Al1 Cr4 Ga1 (space group P4/nmm) by PBEsol+DMFT → largest long-lived d-shell local moment in the paramagnetic state 0.304 μB, largest equal-time local magnetic moment of any d shell 1.967 μB, quasiparticle mass enhancement 1.343
antiperovskite Y3TlC by r²SCAN → formation energy from the elements -0.7 eV atom⁻¹
Hg1 S1 Se1 Zn1 (space group P3m1) by GGA-PBEsol → density 6.549 g/cm^3, average distance from each atom to its closest neighbor 2.409 angstrom, a-axis length 4.064 angstrom, lattice parameter c 6.684 angstrom, average of the 4 shortest interatomic distances from the Zn site 2.432 angstrom
Nb1 Rh2 (space group Fd-3m) by r²SCAN → density of states within about 0.2 eV of the Fermi energy 1.398 states/eV per atom, arithmetic mean of the Voigt and Reuss shear moduli 103.8 GPa, polycrystalline Young's modulus (Hill) 274.1 GPa, elastic stiffness constant C11 359.6 GPa, elastic stiffness constant C12 201.9 GPa, elastic stiffness constant C44 124.8 GPa
Mo1 Se6 V1 W1 (space group P3m1) by LDA (remark: doubtful) → volume 19 Å^3/atom
K2Zn3Cd5P2As4 (space group Fmm2) by r²SCAN → volume 24 Å^3/atom
Sb3InTe6 (space group R-3m), R-3m order with 17% unlike pairs by rev-vdW-DF2 → calculated band gap Eg 0.0 eV
TaNi3AlGa (space group P4mm) by PET-OMat-S (machine-learned potential) → volume 13 Å^3/atom
Ba1 F6 Mn2 (space group P-31m) by HSE06 → net spin moment 1.1 μB/atom
Mg2 O3 V1 (space group P-3m1) by LDA (remark: doubtful: it includes the strain energy of another functional's geometry) → formation energy from the elements -2.7 eV atom⁻¹
Al4 Cu4 La3 (space group I-43m) by r²SCAN → density of states within about 0.4 eV of the Fermi energy 0.418 states/eV per atom
Al1 Ca2 O6 Ta1 (space group Fm-3m) by SevenNet-0+D3(BJ) (machine-learned potential) → formation energy from the elements -3.2 eV atom⁻¹